## Mg6ZnSn (Amm2, #38)
DFT (PBEsol) results
remark: doubtful: it relaxed to a cell whose proportions differ from the given one's by over 8%
λe-ph: 0.568
electron mean free path at 300 K: 7.716 nm

## FeGa (Pm-3m, #221)
WC results
net spin moment: 0.34 μB per atom

## RhPt3Zn4 (P4/mmm, #123), +4.5% shear strain between [100] and [001]
HSE06 hybrid DFT results
density of electronic states g(E) within roughly 0.2 eV on either side of the Fermi level: 0.136 states/eV per atom
strain energy: 9.824 meV per atom
shearing stress (τ): 4.898 GPa

## Fr2NbSeICl4 (I4mm, #107)
r2SCAN meta-GGA results
atomic volume: 36.3 A^3/atom

## Ta8AlGaGe2 (P422, #89), +2.4% biaxial strain in the (001) plane, other dimensions held
r2SCAN meta-GGA results
lowest ω_opt(Γ) (< 0 if imaginary): 86.47 cm-1

## HfTi2InB (P4/mmm, #123)
PBEsol+DMFT results
long-time d-shell moment in the paramagnet (maximum over sites): 0.201 μB
highest instantaneous on-site magnetic moment of the d electrons: 1.604 μB
quasiparticle mass enhancement: 1.193

## MnLi5 (Cmmm), on the lattice of MnPt5
r²SCAN+rVV10 results
net spin moment: 0.67 μB per atom

## InGaAlN3 (Cm, #8)
r2SCAN meta-GGA results
calculated E_gap: 1.68 eV

## K2CaSn2S4 (C2/m, #12)
DFT (PBEsol) results
remark: doubtful
one-third of the trace of the high-frequency dielectric tensor: 5.806
static refractive index n(0) averaged over directions: 2.410

## MoNb2W3 (P4/mmm, #123)
HISS results
density of electronic states g(E) within roughly 0.2 eV on either side of the Fermi level: 0.378 states/eV per atom
arithmetic mean of the Voigt and Reuss shear moduli: 106.3 GPa
isotropic Young's modulus in the Voigt–Reuss–Hill (VRH) scheme: 283.6 GPa
elastic stiffness constant C11: 489.2 GPa
elastic stiffness constant C12: 194.4 GPa
elastic stiffness constant C13: 174.7 GPa

## Cr5Al (P4/mmm, #123)
DFT (PBEsol) results
remark: doubtful
atomic volume: 11.9 A^3/atom

## CdPbTeO6 (P312, #149)
HSE06 hybrid DFT results
ΔEf: -0.94 eV per atom